According to HSE06, a film with its surfaces parallel to the (100) planes of SnMgN2 (about 9 Å thick ({10-10} on the underlying hexagonal axes)) has a calculated smallest direct gap of 1.237 eV.

According to HSE06, a S-on-O substitution (S_O) in pyrite-type PbO2 (1 in 32) has a calculated gap between filled and empty levels of 0.120 eV.